a-InGaZnO4 model prepared by cooling at 270 K/ps, O atom (bonded to 3 In and 1 Zn at 2.03 to 2.19 Å), sample 7, generated by quenching, no defect introduced by LAK on r2SCAN geometries (remark: such values missed their lab check; a learned potential made the glass) -> oxygen-17 quadrupolar coupling C_Q -1.63 MHz